Computed values

Q: What does DFT (LDA) give for a substitutional Nb impurity at the U site in GaPd2U (Pnma) (Nb doping level: 25%)?
A: The density of states within about 0.4 eV of the Fermi level is 1.635 states/eV per atom, the spin polarisation near the Fermi level is 58.08 %, the net spin moment of the cell is 5.688 μB and the largest spin moment on one atom is 1.746 μB.

Q: What does DFT-PBEsol give for ZnRu15Si16 (Fm-3m)?
A: The density of states within about 0.4 eV of the Fermi level is 0.226 states/eV per atom.